| crystal | system | theory | remark | ¹⁷O C_Q [MHz] |
|---|---|---|---|---|
| low-density a-InGaZnO4 (ρ = 4.75 g/cm³) | O atom (bonded to 1 In, 1 Ga and 1 Zn at 1.77 to 2.14 Å), melt-quench model no. 3, without defects | HSE06 on r2SCAN geometries | such values missed their lab check; a learned potential made the glass | 4.29 |